Computed values

RuCo<sub>2</sub>Ni<sub>3</sub>Al<sub>6</sub> (Pmm2, No. 25), point defect Ga<sub>Ni</sub> (next to 8 Al, 5 Ni and 1 Ru), substituted fraction x = 1/6 by r²SCAN -> average DOS within approximately ±0.4 eV of the Fermi level 0.308 states/eV per atom, spin polarisation near the Fermi level 2.63 %, total magnetic moment per cell 3.136 Bohr magnetons, maximum local spin moment 0.994 Bohr magnetons
Nb6FeAs2 (P31m) by r²SCAN -> average DOS within approximately ±0.4 eV of the Fermi level 0.648 states/eV per atom
Zn3In2Ge3N8 (Cmm2), O substituting for N (next to 1 In and 3 Zn), 1 in 16 by r²SCAN+SOC -> average DOS within approximately ±0.4 eV of the Fermi level 0.080 states/eV per atom
PdNi6 (I4/mmm) by N12 -> average DOS within approximately ±0.4 eV of the Fermi level 1.552 states/eV per atom, spin polarisation near the Fermi level -58.91 %, maximum local spin moment 0.609 Bohr magnetons
BaPd5 (P6/mmm), Cu substituting for Pd (8-fold site), 1 in 30 by r²SCAN -> average DOS within approximately ±0.4 eV of the Fermi level 0.813 states/eV per atom
CrB-type NbB, point defect Ir<sub>Nb</sub>, substituted fraction x = 1/14 by optB88-vdW -> average DOS within approximately ±0.4 eV of the Fermi level 0.335 states/eV per atom
Ba<sub>2</sub>AgGa<sub>3</sub> (Fmmm, No. 69) by LDA -> average DOS within approximately ±0.4 eV of the Fermi level 0.713 states/eV per atom
TiHf<sub>2</sub>TaSe<sub>8</sub> (P2/m, No. 10) by HSE06+D3(BJ) -> average DOS within approximately ±0.4 eV of the Fermi level 0.241 states/eV per atom
Hf<sub>3</sub>Si<sub>2</sub> (P4/mbm, No. 127), point defect Ge<sub>Si</sub>, substituted fraction x = 1/12 by PBEsol -> average DOS within approximately ±0.4 eV of the Fermi level 0.651 states/eV per atom
Hf<sub>4</sub>TaSe<sub>10</sub> (P-3m1, No. 164), point defect Cl<sub>Se</sub> (site 1 of 5), substituted fraction x = 1/40 by r²SCAN+D3(BJ) -> average DOS within approximately ±0.4 eV of the Fermi level 0.250 states/eV per atom
Cu3Au-type NbIr<sub>3</sub>, point defect Mg<sub>Ir</sub>, substituted fraction x = 1/24 by r²SCAN -> average DOS within approximately ±0.4 eV of the Fermi level 0.404 states/eV per atom
TiAu<sub>4</sub>Zn<sub>3</sub> (P4/mmm, No. 123) by HISS -> average DOS within approximately ±0.4 eV of the Fermi level 0.352 states/eV per atom